Ba2MnO4 in #139 by r²SCAN+U -> magnetization M 0.0 μ_B/atom
Nb2Fe21B6 in #225 by r²SCAN -> magnetization M 1.6 μ_B/atom
MnTa2F12 in #2 by r²SCAN+U+rVV10 -> magnetization M 0.3 μ_B/atom
Fe2TaGe in Fm-3m by r²SCAN -> magnetization M 0.0 μ_B/atom
LaSc2Zr in #160 by r²SCAN -> magnetization M 0.0 μ_B/atom
NiCr2S4 in #12 by r²SCAN -> magnetization M 0.0 μ_B/atom
YSc6Zr in #187 by r²SCAN -> magnetization M 0.6 μ_B/atom
FePt2Cu3 in #70 by r²SCAN -> magnetization M 0.6 μ_B/atom
Li6Yb(BO3)3 in #14 by r²SCAN -> magnetization M 0.1 μ_B/atom
La2MnIr3Ge4 in #115 by r²SCAN -> magnetization M 0.0 μ_B/atom
Hf2TaGa2 in #127 by r²SCAN -> magnetization M 0.0 μ_B/atom
Hf4Mn3Ni in #10 by r²SCAN -> magnetization M 0.0 μ_B/atom
In7IrVO8 in #216 by r²SCAN -> magnetization M 0.0 μ_B/atom
Y5Tc2O12 in #12 by r²SCAN -> magnetization M 0.0 μ_B/atom
TiCuSb in #139 by r²SCAN -> magnetization M 0.0 μ_B/atom
Ca2MnRuO6 in #11 by r²SCAN+U -> magnetization M 0.1 μ_B/atom
Sc6CoAs2 in #189 by r²SCAN -> magnetization M 0.4 μ_B/atom
Eu3UO6 in #148 by r²SCAN -> magnetization M 2.0 μ_B/atom
RbBiMnF6 in #149 by r²SCAN+U -> magnetization M 0.6 μ_B/atom
KTi2Cl6 in #12 by r²SCAN+U+rVV10 -> magnetization M 0.3 μ_B/atom
Li3LaU2Se6 in #12 by r²SCAN -> magnetization M 0.5 μ_B/atom
KAgPuBr6 in P-31c by r²SCAN+U -> magnetization M 0.4 μ_B/atom
Ni4(PO4)3 in #122 by r²SCAN+U -> magnetization M 0.4 μ_B/atom
GaUCl6 in #12 by r²SCAN+rVV10 -> magnetization M 0.0 μ_B/atom
ZrCo3 in R-3m by r²SCAN -> magnetization M 0.9 μ_B/atom
Tl3InCr2Cl9 in #164 by r²SCAN+U+rVV10 -> magnetization M 0.0 μ_B/atom
Y2Sc3PuS6 in #12 by r²SCAN -> magnetization M 0.5 μ_B/atom
TiTa2Se4S2 in #156 by r²SCAN+rVV10 -> magnetization M 0.2 μ_B/atom
Sr2CuF6 in #139 by r²SCAN -> magnetization M 0.0 μ_B/atom
Ni2FeSnO6 in #146 by r²SCAN+U -> magnetization M 0.2 μ_B/atom
Fe2Ni5Rh4 in #12 by r²SCAN -> magnetization M 1.2 μ_B/atom
CaRuF5 in #15 by r²SCAN -> magnetization M 0.0 μ_B/atom